1. NiCu6Zn (P4/mmm), neutral C interstitial, 32-atom cell: r2SCAN electronic density of states near the Fermi level (within about 0.4 eV) 0.326 states/eV per atom
2. orthorhombic Ti3TaAl8 (Amm2): LDA electronic density of states near the Fermi level (within about 0.4 eV) 0.453 states/eV per atom
3. tetragonal MnPt7 (I4/mmm), substitutional iron on the manganese site, substitution level 1/4: HSE06 electronic density of states near the Fermi level (within about 0.4 eV) 0.646 states/eV per atom, spin polarisation in the vicinity of the Fermi level -25.32 %, maximum local spin moment 4.525 Bohr magnetons
4. hexagonal ScCu5 (P6/mmm), substitutional palladium on the copper site (6-fold site), 6.67% Pd substitution: HSE06 electronic density of states near the Fermi level (within about 0.4 eV) 0.399 states/eV per atom
5. tetragonal Ta2Pd9Zn (P4/mmm): BEEF-vdW electronic density of states near the Fermi level (within about 0.4 eV) 0.517 states/eV per atom
6. Y2Ir4RhB4 (Fmmm), C substituting for B, 25% C: PBEsol (remark: doubtful: the average over energy may be far from the value at the Fermi level itself, and can even change the other way) electronic density of states near the Fermi level (within about 0.4 eV) 0.336 states/eV per atom
7. hexagonal Zr3Ti3GaSb2 (P-62m), substitutional lead on the antimony site, substitution level 1/6: r²SCAN+SOC electronic density of states near the Fermi level (within about 0.4 eV) 0.576 states/eV per atom
8. rock salt gallium monotelluride, substitutional boron on the tellurium site, 6.25% B substitution: r²SCAN-L electronic density of states near the Fermi level (within about 0.4 eV) 0.353 states/eV per atom
9. tetragonal CoPd2Al3 (P4/mmm), substitutional gold on the cobalt site, substitution level 1/4: r²SCAN+rVV10 electronic density of states near the Fermi level (within about 0.4 eV) 0.313 states/eV per atom, spin polarisation in the vicinity of the Fermi level -13.64 %, maximum local spin moment 1.334 Bohr magnetons
10. MgAgZn (P-6m2): PBEsol electronic density of states near the Fermi level (within about 0.4 eV) 0.264 states/eV per atom
11. hexagonal ScTiNi4Ga2 (P-6m2), neutral nickel vacancy defect (next to 3 Ga, 4 Ni, 3 Sc and 1 Ti), 32-atom supercell: SCAN+rVV10 electronic density of states near the Fermi level (within about 0.4 eV) 0.661 states/eV per atom
12. tetragonal Ca6TaO8 (I4/mmm), substitutional phosphorus on the oxygen site (6-fold site), substitution level 1/16: PBEsol electronic density of states near the Fermi level (within about 0.4 eV) 0.235 states/eV per atom
13. orthorhombic K3Ag2F7 (Ccce), neutral fluorine vacancy defect (site 2 of 3), 24-atom supercell: r2SCAN (remark: doubtful) electronic density of states near the Fermi level (within about 0.4 eV) 0.261 states/eV per atom
14. triclinic Zr2NbVN4 (P1): SOGGA electronic density of states near the Fermi level (within about 0.4 eV) 0.340 states/eV per atom
15. tetragonal Pd4Au3Al (I4/mmm): HISS electronic density of states near the Fermi level (within about 0.4 eV) 0.173 states/eV per atom
16. V3Cu2 (I4/mmm): PBEsol electronic density of states near the Fermi level (within about 0.4 eV) 0.762 states/eV per atom
17. tetragonal TaWCr2 (P4/mmm), substitutional hafnium on the tantalum site, 25% Hf substitution: r2SCAN electronic density of states near the Fermi level (within about 0.4 eV) 0.721 states/eV per atom
18. B2 BeCu: HSE06 electronic density of states near the Fermi level (within about 0.4 eV) 0.217 states/eV per atom
19. hexagonal HfTa2AlC2 (P6_3/mmc), substitutional titanium on the hafnium site, 25% Ti substitution: MS-PBEl electronic density of states near the Fermi level (within about 0.4 eV) 0.275 states/eV per atom
20. tetragonal Ca3LaPd4 (P4/mmm), substitutional strontium on the lanthanum site, substitution level 1/4: HSE06 electronic density of states near the Fermi level (within about 0.4 eV) 0.288 states/eV per atom
21. Cr2Ir3B5 (Imm2), neutral Ir vacancy (4-fold site), 50-atom cell: TASK electronic density of states near the Fermi level (within about 0.4 eV) 0.488 states/eV per atom
22. rhombohedral In3Bi3Se8 (R-3m): r²SCAN+SOC electronic density of states near the Fermi level (within about 0.4 eV) 0.298 states/eV per atom
23. hexagonal palladium monotelluride, substitutional selenium on the tellurium site, substitution level 1/16: PBEsol electronic density of states near the Fermi level (within about 0.4 eV) 0.497 states/eV per atom
24. monoclinic Ta2CdBr6 (C2/m): r²SCAN+D3(BJ) electronic density of states near the Fermi level (within about 0.4 eV) 0.402 states/eV per atom